{"compound": "ordered Bi₂Mo₀.₅W₀.₅O₆", "space_group": "#5", "method": "PET-OMat-S (machine-learned potential)", "transverse elastic wave velocity in the polycrystal [km/s]": 2.201, "Debye temperature derived from elastic moduli [K]": 298.2}
{"compound": "Sn₄AgMg₅ (110) surface", "space_group": "#123", "system": "9.4 Å thick film", "method": "PBEsol", "surface formation energy [J m-2]": 0.6}
{"compound": "Be₂PN₃", "space_group": "#36", "system": "Se incorporated on the N sublattice (next to 3 Be and 1 P), sublattice concentration 1/18", "method": "r2SCAN", "max. atomic spin moment ms [Bohr magnetons]": 0.148}
{"compound": "ordered Mg₀.₅Zn₀.₅O (100) surface", "space_group": "#129", "system": "4.5 Å thick film", "method": "HSE06", "EA [eV]": 3.7}
{"compound": "NbTa₁₁ (010) surface", "space_group": "#65", "system": "13.9 Å thick film", "method": "r2SCAN", "WF [eV]": 4.8}
{"compound": "ordered In₀.₅Ga₀.₅N", "space_group": "#9", "system": "Cd incorporated on the In sublattice (site 1 of 2), sublattice concentration 1/12", "method": "N12", "remark": "doubtful: the moment doesn't fit the electron count, so bands are partly filled on this k-mesh", "net μ_spin per cell [Bohr magnetons]": 0.515, "max. atomic spin moment ms [Bohr magnetons]": 0.096}
{"compound": "Cu₄LaCa₂Si₄", "space_group": "#12", "method": "r2SCAN", "cell length a [Å]": 5.898, "cell parameter along the b axis [Å]": 23.44, "length of lattice vector c [Å]": 4.132}
{"compound": "AuBe5-type Ni₅Hf", "method": "PBEsol", "compression modulus [GPa]": 214}
{"compound": "Al₂Pt₇CaBa₂", "space_group": "#12", "method": "r2SCAN+SOC", "density of states within about 0.4 eV of the Fermi energy [states/eV per atom]": 0.378}
{"compound": "Ga₂AgPd₆", "space_group": "#69", "method": "PBEsol+DMFT", "maximum long-time d-shell magnetic moment in the paramagnetic phase [Bohr magnetons]": 0.014, "largest instantaneous d-shell magnetic moment [Bohr magnetons]": 0.678, "quasiparticle mass enhancement 1/Z": 1.030}
{"compound": "Ti₂PdGe₂", "space_group": "#127", "system": "Pb incorporated on the Ge sublattice, doped with 25% lead", "method": "MGGAC", "density of states within about 0.4 eV of the Fermi energy [states/eV per atom]": 0.747}
{"compound": "Nb₄TaZrN₆", "space_group": "#156", "system": "neutral vacant Nb site (site 3 of 4), 48-atom supercell", "method": "HSE06", "density of states within about 0.4 eV of the Fermi energy [states/eV per atom]": 0.206}